Calculations on Li4Zn3CdP4 in P-43m with DFT (PBE) yield a formation energy per atom of -0.54 eV per atom. Calculations on Ti4Ta2NbMoC8 in Pm, #6 with PET-OMAD-S (machine-learned potential) yield a formation energy per atom of -0.74 eV per atom. Calculations on HfGe2SiO8 in Pm, #6 with r2SCAN meta-GGA yield a formation energy per atom of -2.47 eV per atom. With DFT-LDA, we obtain for Ca3ZnO4 in P-43m, #215 a formation energy per atom of -2.76 eV per atom. Experimentally, GaPO4 (trigonal, P3121) has a formation enthalpy of -1413 kJ/mol, or -2.441 eV/atom. Calculations on GaPO4 in I-4, #82 with MACE-MPA-0+D3(BJ) (machine-learned potential) yield a formation energy per atom of -2.31 eV per atom. Calculations on Re2AlB2 in Cmmm, #65 with DFT (PBE) (remark: doubtful: it includes the strain energy of another functional's geometry) yield a formation energy per atom of -0.19 eV per atom. Calculations on PbGeCSi in P3m1 with DFT (PBEsol) yield a formation energy per atom of 0.62 eV per atom. Calculations on CdZnSnO4 in Imma with optB88-vdW yield a formation energy per atom of -1.68 eV per atom. Calculations on LuSc2N3 in Immm, #71 with DFT (PBE) yield a formation energy per atom of -1.85 eV per atom. With DFT (PBEsol), we obtain for ordered Si0.5Ge0.5 in Iba2, #45 a formation energy per atom of 0.14 eV per atom. With PBE+D3(BJ), we obtain for a sheet of SbP2 in P21/m, #11 (1 monolayer) a formation energy per atom of 0.42 eV per atom. With DFT (PBE), we obtain for SrHfCO in R3m, #160 a formation energy per atom of -1.45 eV per atom.